In substituting for Sn in TlHSnF6 (space group P1) (1 in 4) was studied in GGA-PBEsol, where its ⟨dNN⟩ (dopant site, 6-fold coordination) equals 2.104 Å and its volume change per atom equals 4.088 %. Within r²SCAN, substitutional titanium on the tin site in NiAs-type AuSn (6.25% Ti) (remark: doubtful: the cells may be in different spin or electronic states, so their differences needn't come from the stated change) is found to have a ⟨dNN⟩ (dopant site, 6-fold coordination) of 2.799 Å. Substitutional calcium on the titanium site in tausonite (strontium titanium oxide) (1 in 8) was studied in r²SCAN (remark: doubtful: the cell's symmetry or starting geometry may have kept it from a lower structure), where its ⟨dNN⟩ (dopant site, 6-fold coordination) equals 2.131 Å.